According to HSE06 ΔSCF on r²SCAN+rVV10 geometries, a surface Hf atom (bonded to 6 O and H; 1.6 Å below the adsorbate-free surface's top heavy atom; one of 2 alike) beside intact adsorbed BH3 on hydroxylated monoclinic HfO2(-111) surface (2.3 terminal OH/nm², 2.3 bridging OH/nm²) (coverage 0.76 per nm²) (remark: its lab check passed, but had no case like this; less sure for a transition metal in a compound) has a core-level Hf 4f7/2 binding-energy shift (relative to the substrate's own line) of 0.29 eV.